First-principles data

| Crystal | Space group | Theory | Remark | Energy of mixing from CuCNS and CuCNSe in the R3m structure [meV/atom] |
|---|---|---|---|---|
| Cu4C4N4SeS3 | R3m, rhombohedral | PBEsol+U | doubtful: it includes the strain energy of another functional's geometry | 1.395 |